Computed values

Crystal & Space group & System & Theory & Work function [eV] \\
\hline
tetragonal MoTa$_{4}$V & P4/mmm & (110)-oriented surface, 9.0 Å film & r2SCAN meta-GGA & 4.77 \\
monoclinic AlLaZn & C2/m & (110)-oriented surface, 15.8 Å film & HSE06 hybrid DFT & 3.12 \\
tetragonal AlY$_{2}$Zn & P4/mmm & (110)-oriented surface, 10.0 Å film & N12 & 3.28 \\
PdAuSnBi & P3m1 & (11-20) surface, 8.6 Å film & r2SCAN meta-GGA & 4.46 \\
MnPt$_{2}$Se$_{6}$ & - & selenium-site arsenic (next to 1 Mn and 2 Pt) in a sheet, 1 in 18 & HSE06 hybrid DFT & 5.71 \\
orthorhombic NRhZr$_{3}$ & Cmcm & (110)-oriented surface, 6.2 Å film & DFT (PBEsol) & 3.07 \\
orthorhombic Cu$_{2}$MgSe$_{4}$Sn & Pmn2$_{1}$ & (010)-oriented surface, 14.0 Å film & optB88-vdW & 5.06 \\
tetragonal NNiSiY & P4/nmm & (100)-oriented surface, 3.6 Å film & r2SCAN meta-GGA & 3.52 \\
monoclinic Ca$_{2}$GeNi$_{2}$ & C2/c & (010)-oriented surface, 11.0 Å film & DFT (PBEsol) & 3.28 \\
RhNi3 & Pm-3m & (111) surface, 4.1 Å film & r2SCAN meta-GGA & 5.05 \\
trigonal C$_{3}$TaVW & P3m1 & (11$\bar{2}$0)-oriented surface, 4.6 Å film & SG4 & 4.35 \\
orthorhombic N$_{2}$TiV$_{2}$W & Imm2 & (100)-oriented surface, 7.9 Å film & r2SCAN meta-GGA & 3.64 \\